[DFT (PBEsol)] Pd6InSb (P-6m2), neutral N interstitial, 24-atom cell, from the pure elements: formation energy E_f = 2.57 eV